Calculated properties

When an H atom (neighbours Ga at 1.60 Å (which has 3 O), Zn at 1.93 Å (3 O); nearest O at 2.69 and 2.72 Å) at an O vacancy holding two H (charge +1; as two H on metals; the missing O was bonded to 2 Ga and 2 Zn; nearest metals Ga at 1.8 Å, Zn at 2.1 Å, Ga at 2.7 Å, Zn at 3.0 Å and Zn at 3.6 Å) in amorphous InGaZnO4 of low density (5.24 g/cm³) is calculated with r2SCAN meta-GGA (remark: a learned potential made the glass; the structure isn't a minimum in HSE06; this form is never the stable one in HSE06), the A_iso(¹H) is 5.9 MHz, the principal hyperfine parameter Aii of ¹H (smallest in magnitude) is 4.4 MHz, the principal hyperfine parameter Aii of ¹H (second largest in magnitude) is 4.5 MHz and the ¹H hyperfine coupling tensor principal component (largest in magnitude) is 8.9 MHz.